{"compound": "W7N", "space_group": "I4/m", "system": "(110) surface", "method": "r²SCAN", "specific surface energy [J/m²]": 3.31}
{"compound": "LiMo2N3", "space_group": "P63/mcm", "method": "a learned potential, on a structure that the potential relaxed and DFT didn't", "mean atomic volume of the structure optimised with a machine-learned potential and not with DFT [A^3/atom]": 9.26, "MLFF formation energy E_form of the MLFF-optimised structure without DFT re-optimisation [eV atom⁻¹]": -0.635, "ΔE_MLIP vs. competing phases (MLIP-relaxed, not DFT-relaxed) [meV per atom]": -95}
{"compound": "W2CuGaAl4", "space_group": "P2221", "method": "Meep, on r2SCAN", "WGP ER (λ = 365 nm) [dB]": 53.8, "WGP transmittance at 365 nm [%]": 58}
{"compound": "AgPd4O5", "space_group": "P42/m", "method": "r²SCAN", "calculated bandgap energy [eV]": 0.00}
{"compound": "Pd2B", "space_group": "Pnnm", "method": "r²SCAN", "bulk elastic modulus [GPa]": 185}
{"compound": "La14Ti12O45(110)", "space_group": "P1", "method": "r²SCAN", "specific surface energy [J/m²]": 1.20}
{"compound": "Lu6TcO12", "space_group": "R-3", "method": "r²SCAN", "cell volume per atom [A^3/atom]": 12.8}
{"compound": "Mo4P3Te2", "space_group": "R3m", "system": "spin-orbit: if heavy", "method": "the Boltzmann equation for a metal (r2SCAN, scaled by Ziman's formula, with PBEsol's spin-orbit correction)", "Ziman resistivity ρe-ph at T = 77 K (r²SCAN plus SOC correction, if any) [micro-ohm cm]": 2.89}
{"compound": "Tl2ZnTe2", "space_group": "Ibam", "method": "HSE06", "calculated minimum direct band gap [eV]": 1.40}
{"compound": "TaNb2MoS2", "space_group": "P4mm", "method": "GGA-PBEsol", "theoretical density [g/cc]": 9.04, "energy relative to competing phases [meV per atom]": 100, "density of states at the Fermi level [per eV per atom]": 0.59}
{"compound": "Th3P4", "space_group": "I-43d", "system": "temperature: 600, bands: hse06, carriers: electrons, doping: 19", "method": "AMSET without the carriers' screening of phonons (r2SCAN's bands fitted to HSE06's, with spin-orbit coupling)", "electron mobility at 600 K (AMSET) [cm2/V·s]": 108, "μe (AMSET, 600 K, second-best axis) [cm2/V·s]": 108, "POP share of the total electron scattering rate at 600 K (pure crystal) [%]": 97, "electron POP scattering rate at 600 K (undoped crystal) [per ps]": 47.9, "μn from AMSET at 600 K and 10¹⁹ electrons/cm³ [cm2/V·s]": 96, "electrical conductivity σ calculated with AMSET for 10¹⁹ cm⁻³ electron doping at 600 K [S/cm]": 155}
{"compound": "PtInTaO6", "space_group": "P42nm", "method": "r²SCAN", "elastic shear modulus [GPa]": 88, "Young's modulus [GPa]": 235}
{"compound": "Zn2Sc2O5", "space_group": "R3m", "method": "r²SCAN", "theoretical density [g/cc]": 4.55, "energy relative to competing phases [meV per atom]": 106, "atomization energy per atom [eV atom⁻¹]": 5.57}
{"compound": "TaVRe2", "space_group": "Fm-3m", "system": "(111) surface", "method": "r²SCAN", "specific surface energy [J/m²]": 3.71}
{"compound": "PbSnO2", "space_group": "P4mm", "method": "r²SCAN", "remark": "with spin-orbit coupling", "energy relative to competing phases [meV per atom]": 141}
{"compound": "CaCdO2", "space_group": "Fd-3m", "method": "r²SCAN", "net magnetization [μB per atom]": 0.00}
{"compound": "LiMnN2", "space_group": "I-42d", "method": "HSE06", "calculated minimum direct band gap [eV]": 0.28}
{"compound": "SrCo12B6", "space_group": "R-3m", "method": "r²SCAN", "cell volume per atom [A^3/atom]": 10.0}
{"compound": "MnSiF6", "space_group": "R-3", "system": "temperature: 300", "method": "Boltzmann equation in PET-OMat, on a structure that the potential relaxed and DFT didn't", "average phonon thermal conductivity at 300 K from Boltzmann transport with an ML potential [W/m·K]": 2.51, "largest principal value of the lattice thermal conductivity tensor at 300 K (machine learning interatomic potential, phonon BTE) [W/m·K]": 2.95, "lattice thermal conductivity along the least conductive direction at 300 K (BTE, machine-learned potential) [W/m·K]": 2.30, "κph anisotropy ratio (max/min, 300 K, MLFF + BTE)": 1.28, "average isotopically pure lattice thermal conductivity at 300 K (BTE, machine-learning potential) [W/m·K]": 2.52, "avg. phonon linewidth/frequency (300 K, BTE, ML potential) [%]": 3.07}
{"compound": "FeGa2N3", "space_group": "I-4m2", "method": "r²SCAN", "largest site-resolved magnetic moment [μ_B]": 3.39, "magnetisation μ0M [T]": 0.00, "ferromagnetic stabilization energy relative to the lowest competing magnetic order [meV per magnetic atom]": -555}
{"compound": "RbMn4O8", "space_group": "Cm", "method": "r²SCAN", "net magnetization [μB per atom]": 0.08}
{"compound": "SrPrIO6", "space_group": "P-31c", "method": "r2SCAN0", "remark": "4f levels left out", "calculated minimum direct band gap [eV]": 5.88}
{"compound": "AuSe", "space_group": "C2/m", "method": "G0W0 from HSE06 with spin-orbit coupling", "E_inv (G0W0, negative for inverted bands) [eV]": 1.96, "energy margin of the class assignment at the G0W0 level [eV]": 1.96}
{"compound": "WO3", "space_group": "P31m", "method": "DD-r2SCANH with spin-orbit coupling", "calculated bandgap energy [eV]": 4.12, "experimental value": "WO3 (phase not stated): band gap = 2.8 eV (orthorhombic)"}
{"compound": "CsCuGeSe3(100)", "space_group": "P4cc", "method": "r²SCAN", "specific surface energy [J/m²]": 0.14}
{"compound": "CaB2C16", "space_group": "C2/m", "method": "r²SCAN", "net magnetization [μB per atom]": 0.00}
{"compound": "BeSnP2", "space_group": "P3m1", "method": "r²SCAN", "net magnetization [μB per atom]": 0.00}
{"compound": "LaV3O9", "space_group": "P21/m", "method": "a photodiode's simulation (drift-diffusion, with HSE06's gap and AMSET on r2SCAN's bands)", "photodiode 3 dB bandwidth [GHz]": 0.48, "efficiency-bandwidth product [GHz]": 0.48, "saturation photocurrent density [A/cm²]": 71.8, "quantum efficiency at a wavelength of 193 nm [%]": 100}
{"compound": "CuTiON", "space_group": "R3m", "method": "r²SCAN", "theoretical density [g/cc]": 5.17, "energy relative to competing phases [meV per atom]": 148, "atomization energy per atom [eV atom⁻¹]": 5.65}
{"compound": "ScNbO4", "space_group": "Pnc2", "system": "wavelength: 193", "method": "HSE06 with independent particles", "absorption coefficient α at λ = 193 nm from the HSE06 band structure [per μm]": 67.56, "ion-clamped IPA dielectric constant computed on HSE06 bands": 4.42, "HSE06 Abbe number": 31.8}
{"compound": "SiO2(111)", "space_group": "I-43m", "method": "r²SCAN", "remark": "may be polar", "specific surface energy [J/m²]": 1.15, "experimental value": "SiO2 (amorphous, fused silica): mean surface energy = 0.3 J/m² (approximate, solid-vapour)"}
{"compound": "CsTaF6", "space_group": "R-3", "system": "temperature: 300", "method": "Boltzmann equation in PET-MAD, on a structure that the potential relaxed and DFT didn't", "avg. phonon linewidth/frequency (300 K, BTE, ML potential) [%]": 22.91}